Calculated properties

DFT (r2SCAN) predicts that wurtzite-derived magnesium germanium nitride has a self-trapping energy of the hole polaron of 0.04 eV and a STH level depth of 0.59 eV.